Calculated properties

We ran strained cells' stresses (r2SCAN+rVV10) on Na4InGa3Bi2Sb14 in Pm (temperature: 600, bands: hse06, carriers: electrons, doping: 19) and found that its longitudinal modulus used as AMSET input is 45 GPa.
We ran strained cells' stresses (r2SCAN) on Sn3As4 in P-43m, No. 215 (temperature: 900, bands: hse06, carriers: holes, doping: 19) and found that its longitudinal modulus used as AMSET input is 76 GPa.
We ran strained cells' stresses (r2SCAN) on beta-Ga2Se3 in Cc and found that its longitudinal modulus used as AMSET input is 65 GPa.
We ran strained cells' stresses (r2SCAN+rVV10) on ordered Cd0.25Zn0.75Sb2 in P21, No. 4 (temperature: 600, bands: hse06, carriers: electrons, doping: 19) and found that its longitudinal modulus used as AMSET input is 74 GPa.